DFT (PBE) predicts that InGaTe2 in I222 has a ΔH_f of -0.25 eV atom⁻¹.
PET-OMat-S (machine-learned potential) predicts that CoNiPt6Si8 (cobalt nickel platinum silicide) in Cm, monoclinic has a ΔH_f of -0.63 eV atom⁻¹.
DFT (PBE) predicts that CuP2 (copper phosphide) in P2_1/c, monoclinic has a ΔH_f of -0.14 eV atom⁻¹. Measurements on it find a formation enthalpy of -29 kcal/mol, or -0.419 eV/atom (298 K).
DFT (PBEsol) predicts that ordered Mg2Sn0.5Si0.5O4 in F-43m, cubic has a ΔH_f of -2.53 eV atom⁻¹.
DFT (PBEsol) gives TiTaO4 (titanium tantalum oxide) in Pmma, orthorhombic a ΔH_f of -2.81 eV atom⁻¹.
LAK gives TeSe5 in C2, monoclinic (remark: doubtful: it includes the strain energy of another functional's geometry) a ΔH_f of 0.03 eV atom⁻¹.
PET-MAD-S 1.6 (machine-learned potential) gives a sheet of PdTa2S2Se4 in C2/m (1 layer) (remark: doubtful: it includes the strain energy of another functional's geometry) a ΔH_f of -0.83 eV atom⁻¹.
DFT (PBEsol) predicts that VNbO4 in Imm2 has a ΔH_f of -2.45 eV atom⁻¹.
DFT (PBEsol) gives ordered Sn0.0625Ge0.3125Si0.625 in P1, triclinic a ΔH_f of 0.04 eV atom⁻¹.
PBE+D3(BJ) gives InGaPSb in R3m (remark: doubtful: it includes the strain energy of another functional's geometry) a ΔH_f of -0.02 eV atom⁻¹.
MACE-MPA-0 (machine-learned potential) predicts that ordered TlGaSe0.25S0.25Te1.5 in Amm2, orthorhombic has a ΔH_f of -0.44 eV atom⁻¹.
DFT (LDA) predicts that ordered Sc0.5In0.5N in R-3m, rhombohedral (remark: doubtful: it includes the strain energy of another functional's geometry) has a ΔH_f of -1.18 eV atom⁻¹.
DFT (PBEsol) gives Y2Sc5N7 (yttrium scandium nitride) in R-3m, rhombohedral a ΔH_f of -1.99 eV atom⁻¹.
PET-MAD-S 1.6 (machine-learned potential) predicts that ordered Hf0.5Ti0.5N in P-6m2, hexagonal has a ΔH_f of -1.89 eV atom⁻¹.
SCAN gives Hf6FeSb2 (hafnium iron antimonide) in P-62m, hexagonal a ΔH_f of -0.46 eV atom⁻¹.
PET-OMAD-S+D3(BJ) (machine-learned potential) predicts that a sheet of tetradymite-type Sb2SeTe2 in R-3m (1 layer) has a ΔH_f of -0.05 eV atom⁻¹.
SevenNet-l3i5 (machine-learned potential) predicts that ordered AgSbTe1.5Se0.5 in I4/mmm, tetragonal has a ΔH_f of -0.05 eV atom⁻¹.
r²SCAN+rVV10 predicts that anatase TiO2 in I4_1/amd, tetragonal (remark: doubtful: it includes the strain energy of another functional's geometry) has a ΔH_f of -3.41 eV atom⁻¹. Measurements on it find a formation enthalpy of -939.7 kJ/mol (anatase, 298 K).
r²SCAN+D3(BJ)+SOC gives ordered Tl2CTe0.5Se0.5 in R3m, rhombohedral (remark: doubtful: it includes the strain energy of another functional's geometry) a ΔH_f of 0.80 eV atom⁻¹.
DFT (PBE) gives Ga4Al2P3Sb3 in Cm a ΔH_f of -0.26 eV atom⁻¹.
DFT (r2SCAN) predicts that the Ni-Ag-In compound NiAg3In8 in P422, tetragonal has a ΔH_f of -0.05 eV atom⁻¹.
DFT (PBE) predicts that CoNiSi4 in R-3m has a ΔH_f of -0.44 eV atom⁻¹.
revTPSS predicts that a two-dimensional structure of W2MoTe2S2Se2 has a ΔH_f of -0.53 eV atom⁻¹.
PBE+D3(BJ) gives ordered PtS0.2Se1.4Te0.4 in Cm, monoclinic a ΔH_f of -0.38 eV atom⁻¹.
SevenNet-l3i5 (machine-learned potential) gives MgCd2Zn3O6 (magnesium cadmium zinc oxide) in R3, rhombohedral a ΔH_f of -1.46 eV atom⁻¹.
revPBE+D3(BJ) predicts that ordered Mg0.25Cd0.5Zn0.25Te in Cm, monoclinic (remark: doubtful: it includes the strain energy of another functional's geometry) has a ΔH_f of -0.38 eV atom⁻¹.
PET-OMat-S+D3(BJ) (machine-learned potential) predicts that ZnTiSb2 (zinc titanium antimonide) in R3m, rhombohedral has a ΔH_f of 0.03 eV atom⁻¹.
DFT (PBEsol) gives Hf2CoNi3Si4 (hafnium cobalt nickel silicide) in Cm, monoclinic a ΔH_f of -0.82 eV atom⁻¹.
PET-OMat-S (machine-learned potential) gives YAl3N4 (yttrium aluminum nitride) in Cmmm, orthorhombic a ΔH_f of -1.17 eV atom⁻¹.
DFT (r2SCAN) gives YLuO3 (yttrium lutetium oxide) in R3c, rhombohedral (remark: doubtful: it includes the strain energy of another functional's geometry) a ΔH_f of -3.96 eV atom⁻¹.
DFT (PBE) predicts that MgGeN2 in P3m1, trigonal has a ΔH_f of -0.34 eV atom⁻¹.
DFT (PBEsol) gives ordered Ge2Sn0.5Si0.5N4 in Pm, monoclinic a ΔH_f of -0.31 eV atom⁻¹.